First-principles data

Task: estimate the PBEsol result for Cd substituting for Tl in Tl2ReCl6 (Fm-3m) (1 in 8) (remark: not the ground state; doubtful: the cell's symmetry or starting geometry may have kept it from a lower structure).
Answer: substitution energy 1.61 eV

Task: estimate the PBEsol result for a Sb atom occupying a S lattice site in Mg1 S4 Zn3 (I-42m, #121) (1 in every 16 substituted) (remark: doubtful).
Answer: net spin moment of the cell 0.331 μB and largest spin moment on one atom 0.082 μB

Task: estimate the BEEF-vdW result for the (100) S3 Ti1 V1 surface (P21/m, #11) (d_slab = 11.4 Å).
Answer: density of states within about 0.2 eV of the Fermi level 0.553 states/eV per atom, spin polarisation near the Fermi level 11.86 % and largest spin moment on one atom 1.343 μB

Q: What does LDA give for Al1 Fe2 (P-3m1, #164)?
A: The magnetocrystalline anisotropy per volume (positive for an easy axis) is -1.016 MJ/m³, the orbital moment of the most magnetic element is 0.037 μB, the Poisson's ratio (Hill average) is 0.301, the longitudinal speed of sound in a polycrystal is 6.646 km/s, the transverse speed of sound in a polycrystal is 3.549 km/s and the elastic Debye temperature is 526.1 K.

Task: estimate the HSE06 result for GeAs2Te4 (R-3m).
Answer: mean electron effective mass 0.06 electron masses

Task: estimate the r2SCAN result for Ca substituting for Sc (8-fold site) in Sc5Si3 (P63/mcm) (1 in 30).
Answer: lattice constant a 7.906 Å, lattice constant c 5.870 Å, mean distance from the doped site to its 8 nearest neighbours 2.935 Å and change in volume per atom 1.103 %

Q: What does r2SCAN give for a neutral Ba self-interstitial in Ba2 Cu1 Ga7 (P4mm, #99) (pure-element reservoirs, 30-atom supercell) (remark: doubtful)?
A: The formation energy is 4.16 eV.

Task: estimate the HSE06 result for Al1 As2 Ca2 Ga1 O2 (Cm, #8).
Answer: mean electron effective mass 0.29 electron masses

Task: estimate the r²SCAN+D3(BJ) result for a freestanding sheet of I2 Mg1 (P3m1, #156) (2 monolayers).
Answer: cleavage energy 0.20 J/m²

Task: estimate the PBEsol result for Bi2 Hf1 O2 S4 Sr1 (P1, #1).
Answer: mean electron effective mass 0.85 electron masses

Task: estimate the SOGGA result for the (100) Ge1 Li2 S4 Sr1 surface (I-42m, #121) (d_slab = 16.3 Å) (remark: doubtful: it includes the strain energy of another functional's geometry).
Answer: surface energy 0.49 J/m²

Q: What does r²SCAN-L give for an Au atom occupying a Pt lattice site (next to 11 Pt and 1 Ti) in Pt8 Ti1 (I4/mmm, #139) (doped with 12.5% gold)?
A: The density of states within about 0.4 eV of the Fermi level is 0.806 states/eV per atom.